## HfN in Fm-3m, Zn migration by the vacancy mechanism, on N's site, paired with a vacancy of N
PBEsol on r2SCAN geometries results
remark: not checked against measurements
binding energy of the solute–vacancy pair (positive values mean binding): 0.24 eV